DFT results

crystal  symmetry  system  method  result
Al3GaO6  No. 146  (0001) in-plane biaxial strain of -1.2%  SevenNet-l3i5 (machine-learned potential)  strain energy E_s 4.244 meV/atom; mean biaxial stress (tension positive) -6.360 GPa
PtCo4Fe3  No. 65  -1.2% axial strain in the [001] direction  MACE-MPA-0 (machine-learned potential)  strain energy E_s 0.554 meV/atom; uniaxial normal stress (compression negative) -1.154 GPa
SnO2  -  sheet, +1% uniaxial strain in its plane, at right angles to a shortest lattice vector  vdW-DF2  strain energy E_s 0.929 meV/atom; uniaxial stress (tension positive) 0.921 N/m
Sr2HfTiO6  P4mm  +3% biaxial strain in the (001) plane  DFT (PBEsol)  strain energy E_s 23.79 meV/atom; mean biaxial stress (tension positive) 9.604 GPa
Sn2Ni3Mn3  No. 6  -2.4% axial strain in the [100] direction  MACE-MPA-0 (machine-learned potential)  strain energy E_s 3.809 meV/atom; uniaxial normal stress (compression negative) -3.718 GPa
Ti2N2ClBr  Pmm2  +0.75% biaxial strain in the (001) plane  MACE-MPA-0+D3(BJ) (machine-learned potential)  strain energy E_s 1.250 meV/atom; mean biaxial stress (tension positive) 1.537 GPa
Ti3ZrO8  No. 115  +3% axial strain in the [001] direction  PET-MAD-S 1.6 (machine-learned potential)  strain energy E_s 4.070 meV/atom; uniaxial normal stress (compression negative) 3.559 GPa
MnP-type NiSi  No. 62  under +2.25% shear between [100] and [001]  DFT (PBE)  strain energy E_s 2.551 meV/atom; shear stress component 2.955 GPa